## Y2CuAl3 (P3m1), Ag substituting for Cu, 1 in 4
GGA-PBEsol results
D(E) averaged from about 0.4 eV below to about 0.4 eV above EF: 0.536 states/eV per atom